ordered SrZr0.5Ti0.5O3 (I4/m) / DFT (LDA) (remark: doubtful: it includes the strain energy of another functional's geometry) / energy of formation -3.58 eV per atom
thallium iron oxide (TlFe3O6) (P2/c) / PBE+U / energy of formation -1.45 eV per atom
Fe2Mn3Ni3 (Pmmm) / PET-OMat-S (machine-learned potential) / energy of formation -0.01 eV per atom
silver(I) nitrate (R3m) / DFT (PBEsol) / energy of formation -0.29 eV per atom [expt.: AgNO3 (Pbca): formation enthalpy = -124.39 kJ/mol (298.15 K)]
ordered Ba0.5Sr0.5HfO3 (Amm2) / DFT (PBEsol) / energy of formation -3.50 eV per atom
BiSbTe4 (P-6m2) / DFT (PBE) (remark: doubtful: it includes the strain energy of another functional's geometry) / energy of formation 0.10 eV per atom
YGa2N3 (P-3m1) / DFT (PBE) / energy of formation -0.46 eV per atom
half-Heusler CePtBi / PET-OMat-S (machine-learned potential) / energy of formation -0.92 eV per atom